Calculated properties

| crystal | space group | system | method | remark | result |
|---|---|---|---|---|---|
| O vacancy near the amorphous La2O3/amorphous SiO2 interface | - | interface 1, depth 3.3 Å into a-SiO2, 2 silicon neighbors | TASK | one site in one model; the same calculation in HSE06 missed its lab check | effective correlation energy U (charge +1) -0.71 eV; effective correlation energy U (charge 0) 3.86 eV |
| S on N's site with added H near the interface of Al2O3 on GaN(0001) | - | 4.1 Å into the GaN from interface 1, the Ga face, (0001), of GaN against Al2O3 | r2SCAN meta-GGA | one site in one model; its depth differs with its charge; the same calculation in HSE06 missed its lab check | transition level above valence band of GaN (+2/0) 2.21 eV |
| B3 aluminum arsenide | - | Be dopant on an Al site, q = -1 | r2SCAN meta-GGA | such values missed their lab check; one k-point can split like atoms by about 0.3 eV | initial-state As 3d binding-energy shift from the perfect crystal (mean over 4 atoms 2.3 Å from the defect's centre) -0.58 eV |
| zircon-type ZrSiO4 | - | C dopant on a Si site | DD-RSH-CAM | this charge state isn't settled | distance from the C atom to its nearest neighbour, O (charge +2) 1.24 Å; displacement of the C atom from the lattice site (charge +2) 0.53 Å; distance from the C atom to its nearest neighbour, O (charge +1) 1.27 Å; displacement of the C atom from the lattice site (charge +1) 0.63 Å; distance from the C atom to its nearest neighbour, O (charge 0) 1.40 Å; displacement of the C atom from the lattice site (charge 0) 0.00 Å |
| adsorbed Ag cluster of size n = 4 on Rh(111) | - | adsorbed without reacting with the surface | GGA-PBEsol | the same calculation in r2SCAN+rVV10 missed its lab check | energy of the heaped or upright form less the flat-lying form 0.80 eV |
| gaseous Mo(cod)(CO)4 | - | name: tetracarbonyl(1,5-cyclooctadiene)molybdenum | G0W0@ωB97X-D3(BJ)//ωB97X-D3(BJ) | not checked against measurements | binding energy of occupied level 19 (counted from the highest, with levels of like energy grouped) 16.9 eV; binding energy of occupied level 20 (counted from the highest, with levels of like energy grouped) 17.6 eV; binding energy of occupied level 21 (counted from the highest, with levels of like energy grouped) 18.1 eV; binding energy of occupied level 22 (counted from the highest, with levels of like energy grouped) 18.6 eV; binding energy of occupied level 23 (counted from the highest, with levels of like energy grouped) 18.7 eV; binding energy of occupied level 24 (counted from the highest, with levels of like energy grouped) 19.9 eV |
| amorphous In-Ga-O with In:Ga = 1:1 | - | O atom (neighbours Ga at 1.85 Å (which has 4 O), In at 2.10 Å (5 O), In at 2.18 Å (6 O); 3.98 Å from the defect) at an O vacancy (charge +2; the missing O was bonded to 3 Ga; nearest metals Ga at 2.0 Å, Ga at 2.2 Å, Ga at 2.3 Å, Ga at 3.2 Å and In at 3.5 Å), broadened by 1 eV, energy scale aligned to the experimental peak of ZnO | r2SCAN with a full core hole | such values missed their lab check; a learned potential made the glass | onset of the O K-edge absorption (where the cross-section reaches 0.25 Mb) 531.49 eV; centroid of the O K-edge absorption (over 528 to 548 eV) 538.37 eV; peak energy of the O K-edge absorption (1st of 3 peaks) 532.9 eV; peak energy of the O K-edge absorption (2nd of 3 peaks) 537.5 eV; peak energy of the O K-edge absorption (3rd of 3 peaks) 544.3 eV |
| self-trapped holes (a peroxide at charge +2) in amorphous Ga-Zn oxide (Ga:Zn = 1:2) | - | avg. of sites at the VB top, EF at the CB bottom, vs. perfect film | HSE06 hybrid DFT | a learned potential made the glass; not checked against measurements, and a related check on crystals missed | formation energy (charge +2) 4.33 eV |
| MoSi2 (molybdenum disilicide) | I4/mmm | Co diffusion via vacancies, substitutional on the Mo site, paired with V_Mo | optB86b-vdW on r2SCAN geometries | not checked against measurements; may not be converged with the cell's size | solute-vacancy binding energy (positive if they attract) 0.17 eV |
| aqueous cleavage of the Si-Cl bond of Si(SiH3)3-Cl (a cluster model of silicon after a halogen's etch) by HO2⁻ (keeping its O-O bond) | - | 3 additional explicit H₂O, etchant at 1 mol L⁻¹, associative reaction path | ωB97M-V/C-PCM//B3LYP-D4 | this method missed its lab check; rough, as its top isn't a saddle | Gibbs energy barrier at 25 °C (largest rise from the reactants or any minimum reached first) 20.5 kJ/mol; log10 of the Eyring rate per bond in s⁻¹ (25 °C, 1 mol/L of etchant) 9.2 |
| wurtzite AlN | P63mc | Ca on Al's site next to Ge on Al's site, charge +1, spin 1/2, about C1 symmetry, nucleus: Al with 4 N at 1.86 to 1.90 Å, 1.9 Å from the atom with the most spin, the higher in isotropic coupling's size of 2 such | PBEsol on HSE06 geometries | the isotropic part lacks core polarization | isotropic ²⁷Al hyperfine coupling a -19.9 MHz; axial ²⁷Al hyperfine coupling b (A∥ = a + 2b) 0.47 MHz |
| extra molybdenum atom in sp² amorphous BN | - | defect charge +3, energetically preferred site of each cell, arithmetic mean over cells | r2SCAN meta-GGA | the glass is a bond-switching model; the guest binds to a flaw of the glass in some cells | Bader charge of Mo 1.68 e; net spin moment 2.3 μB |
| Sb_6 on hydroxylated α-Al2O3(0001) (15.3 bridging OH nm⁻²) | - | most stable structure located, not reacted with the substrate | HSE06+D3(BJ)//r2SCAN+rVV10 | the same calculation in r2SCAN+rVV10 missed its lab check | binding energy per atom against isolated adatoms (positive if bound) 1.89 eV; binding energy per atom against free atoms (positive if bound) 2.49 eV; energy to split into adsorbed clusters of 4 and 2 atoms 1.22 eV |
| OH-covered amorphous InGaZnO4 (6.9 nm⁻²) | - | etch step *Zn + *OH + HF(g) + NH3(g) → *Zn-F + H2O(g) + NH3(g) (HF turning OH into H2O, with NH3 as the proton's relay, with its F going to Zn), periodic surface cell, 1.16 nm² in area | rev-vdW-DF2//r2SCAN+rVV10 | not checked against measurements; one patch of a glass that a learned potential made; the surface is metastable, as it has a lower form | co-adsorption energy of both molecules before reaction (negative if bound) -1.36 eV; reaction energy (from the separated reactants to the separated products) 0.28 eV; reaction energy (from the separated reactants to the separated products, at the best site found) -0.27 eV |
| La,H-codoped monoclinic HfO2 (P21/c) with La on 3.12% of cation sites and H on 1.56% of anion sites | - | relaxed lattice parameters and positions (zero stress), one Hf31LaO63H SQS, no configurational averaging | DFT-LDA | not checked against measurements | mean optical permittivity 5.00 |
| β-Si3N4(0001) surface with 6.0 NH2 groups and 6.0 NH groups per nm² | - | etch step (*N)2(*NH)Ge(NH2) + HCl(g) → (*N)2(*NH)GeCl + NH3(g) (HCl replacing NH2; Ge in place of the reacting Si atom), simulation box with 1.50 nm² in-plane area | r2SCAN+rVV10 | a proton is already shared or passed in the adsorbed state | zero-point correction to the adsorption energy before reaction 0.17 eV |
| a bilayer of PtSSe (S-Pt-Se from the bottom) on GaS in AbbA CaB stacking | - | sites lettered from the bottom, anions in capitals, strained to a common lattice | HSE06-D3(BJ) on r2SCAN+rVV10 geometries | not checked against measurements; sensitive to the layer spacing, which this method didn't relax | energy relative to AbbA BcA stacking 7.50 meV per unit cell |
| anosovite-type tantalum(V) nitride | - | Ir dopant on a Ta site, 8f site, 6-fold N coordination, ⟨d⟩ = 2.09 Å | r2SCAN with HSE06 band edges | spin-orbit coupling matters here, and is left out; less sure for a partly filled d or f shell; a charge may not be stable | transition level above valence band (0/-1) 1.01 eV; transition level below conduction band (0/-1) 1.26 eV |
| diamond (carbon) | - | pair made of a substitutional N atom and a substitutional S atom, charge 0, spin 1/2, about Cs symmetry, nucleus: C with 4 C at 1.53 to 1.58 Å, 2.95 Å from the atom with the most spin, mean of 2 alike | HSE06 hybrid DFT | this charge is never the stable one | isotropic ¹³C hyperfine coupling a 49.6 MHz; axial ¹³C hyperfine coupling b (A∥ = a + 2b) 0.87 MHz; net spin on the atom (in its Voronoi cell) 0.012 electrons; net s spin on the atom (in its PAW sphere) 0.006 electrons; net p spin on the atom (in its PAW sphere) 0.003 electrons |
| the aqueous cleavage of the Si-O bond of SiF3-OSiH3 (a cluster model of SiO2) by NH3 | - | 3 further explicit waters, etchant at 1 mol/L, associative path | r2SCAN-D4/SMD//B3LYP-D4 | this method missed its lab check; another of the molecules may react from a side branch more easily | Gibbs energy barrier at 25 °C (largest rise from the reactants or any minimum reached first) 36.5 kJ/mol; log10 of the Eyring rate per bond in s⁻¹ (25 °C, 1 mol/L of etchant) 6.4 |
| reaction Al(CH3)3* → Al(CH3)2* + CH3* on the Al/Ir termination of IrAl(110) precovered by Cl at 7.8 per nm² | - | slab area 1.02 × 10⁻¹⁴ cm² per cell | rev-vdW-DF2 | this method missed its lab check on clean surfaces' barriers; the layer rearranges into a higher form than its reference, and a lower one may exist; it may split as it lands; only an estimate, as no saddle converged | activation barrier from the adsorbed reactant 0.36 eV |
| the reaction CH3NNH* → CH3NN* + H* on Pt(111) | - | - | optB88-vdW//rev-vdW-DF2 | the same calculation in rev-vdW-DF2 missed its lab check | activation barrier from the adsorbed reactant 0.67 eV; energy of the transition state relative to the gas-phase reactant -0.94 eV |
| NiAl (nickel monoaluminide) | Pm-3m | Zr diffusion via vacancies, Zr substituting for Ni together with an Ni vacancy as the initial state, whose lowest-energy solute-vacancy complex places Zr on an Al site | RPBE on r2SCAN geometries | not checked against measurements; an upper bound; activation energies built on it missed their lab check | migration barrier (in all three dimensions) 2.36 eV; top of the highest hop in which the guest moves (above the lowest guest-vacancy pair) 0.87 eV |
| In-Ga-Zn oxide (amorphous, 3:1:1 metal atomic ratio) | - | O atom (bonded to 3 In and 1 Zn; 2.97 Å from the defect) at an O vacancy with one H 4.0 Å away (charge -1; as H on metal; the missing O was bonded to 2 In and 2 Zn; the metals nearest to the vacant site are Ga at 1.6 Å, In at 1.6 Å, Zn at 2.1 Å, Ga at 3.2 Å and Zn at 3.4 Å) | r2SCAN meta-GGA | not checked against measurements; a learned potential made the glass; it may ionize in a larger cell; metals trap two of the electrons, and in HSE06 such forms are almost never as stable as charge +1; without the cell's charged background, about 0.2 eV higher per unit of positive charge; with the core hole its sign may differ | initial-state O 1s binding-energy shift (relative to its element's mean in the defect-free film) -0.15 eV; initial-state O 1s binding-energy shift (relative to the same atom without the defect) -0.27 eV |